First-principles data

Au3Mg2 [Fdd2] by r²SCAN -> interband contribution to ε_2 at 3 eV 7.6, interband contribution to ε_2 at 5 eV 3.7
Pt2RhNi [P4/mmm] by r²SCAN -> interband contribution to ε_2 at 0.5 eV 102, interband contribution to ε_2 at 0.75 eV 61, interband contribution to ε_2 at 1 eV 46, interband contribution to ε_2 at 1.25 eV 43, interband contribution to ε_2 at 1.5 eV 35, interband contribution to ε_2 at 2 eV 26
Ca3NiP4 [Immm] by r²SCAN -> interband contribution to ε_2 at 3 eV 7.4, interband contribution to ε_2 at 5 eV 7.6
Ga4AgLa5 [P4/mmm] by r²SCAN -> interband contribution to ε_2 at 3 eV 9.5, interband contribution to ε_2 at 5 eV 6.6